First-principles data

According to r²SCAN, an Al vacancy complexed with a substitutional Ge impurity at the Al site in α-Al₂O₃ (lowest-energy configuration for each charge state) (remark: not checked against measurements) has a relaxation volume of the defect with charge -1, electron chemical potential at the VBM of 3.7 Å3 and a relaxation volume at charge -1, Fermi level at the bottom of the conduction band of -4.3 Å3.
At the r²SCAN level, a H interstitial defect complexed with a substitutional Ca impurity at the La site in rhombohedral perovskite LaAlO₃ (lowest-energy configuration for each charge state) (remark: rough, as the host's stress is far from linear; the pair may not be bound; not checked against measurements) shows a relaxation volume of the defect with charge -2, electron chemical potential at the VBM of 4.5 Å3, a relaxation volume at charge -2, Fermi level at the bottom of the conduction band of 6.4 Å3, a gradient of formation energy against tensile biaxial strain, (001) plane, charge -2, p-type limit (E_F at VBM) of -15 meV/%, a dE_f/dε for uniaxial stress ∥ [100] (ε > 0 in tension, q = -2, E_F = E_VBM, min. over orientations) of -125 meV/% and a strain coefficient of the formation energy (tension positive) for uniaxial loading along [100] with free lateral relaxation, most positive over orientations, charge -2, Fermi level at E_V of 59 meV/%.